When a neutral Sb-on-Mn antisite defect in half-Heusler PtMnSb (24-atom cell) is calculated with DFT-PBE, the average DOS within approximately ±0.4 eV of the Fermi level is 0.302 states/eV per atom, the spin polarization near the Fermi level is 46.19 %, the total magnetization of the cell is 28.32 μ_B and the maximum atom-resolved spin moment is 3.878 μ_B.

We ran DFT (LDA) on substitutional As on the Ge site (5-fold site) in IrLaGe3 (I4mm, No. 107) (1 in 15) and found that its average DOS within approximately ±0.4 eV of the Fermi level is 0.326 states/eV per atom.

When TaZrHf2Si8 (C222, No. 21) is calculated with DFT-PBE, the average DOS within approximately ±0.4 eV of the Fermi level is 0.251 states/eV per atom.

When Fe4HfY (F-43m, No. 216) is calculated with DFT-PBEsol, the average DOS within approximately ±0.4 eV of the Fermi level is 0.826 states/eV per atom, the spin polarization near the Fermi level is -2.95 % and the maximum atom-resolved spin moment is 1.789 μ_B.